| compound | symmetry | system | theory | remark | result |
|---|---|---|---|---|---|
| Zn4TeSe3 | I-42m, no. 121 | temperature: 300 | Boltzmann equation in r²SCAN | - | orientation-averaged phonon thermal conductivity at room temperature from r²SCAN Boltzmann transport calculations 12.66 W m-1 K-1; minimum principal component of κ_ph(300 K) from the BTE at the r²SCAN level 12.52 W m-1 K-1; lattice thermal conductivity anisotropy ratio κ_max/κ_min at room temperature (BTE, r2SCAN) 1.02; r2SCAN average phonon linewidth-to-frequency ratio at room temperature 1.0 %; fraction of the phonon thermal conductivity carried by interband tunneling at room temperature (r2SCAN BTE) 1.25 % |
| HoCo4Ni | P-6m2, no. 187 | - | r2SCAN | 4f moments left out | maximum local magnetic moment 1.85 μB; saturation magnetic polarisation J_s 0.97 T; absolute spin polarisation at the Fermi level 58 %; energy of the lowest non-ferromagnetic order relative to the ferromagnetic state 71 meV per magnetic atom |
| Ag5Zn4 | I4/mmm, no. 139 | - | r2SCAN | - | smallest principal value of the phonon-limited resistivity tensor at room temperature 6.01 μΩ·cm |
| Y3InO6 | Cmc2_1, no. 36 | - | r2SCAN | - | r2SCAN-BTE phonon thermal conductivity at room temperature, maximised over all directions 4.55 W m-1 K-1 |
| Ti3Sn2O10 | Cmm2 | - | r²SCANh | - | optical dielectric constant 5.19; lowest zone-centre optical mode frequency -67 cm⁻¹; max. Gamma-point phonon frequency (incl. LO/TO splitting) 810 cm⁻¹ |
| (310)-oriented Ti7W8 surface | P4_2/mnm, no. 136 | - | r2SCAN | - | electron work function 4.1 eV |
| W3CoB3 | Cmcm, no. 63 | - | r2SCAN | - | calculated density 14.94 g/cm^3; E_compound − E_competing phases -12 meV/atom; cohesive energy 7.17 eV per atom; total DOS at the Fermi energy 0.38 per eV per atom |
| NbO(AsO4) | P4/n, no. 85 | - | r²SCAN+rVV10 | - | modulus of rigidity 58 GPa; Young modulus 135 GPa |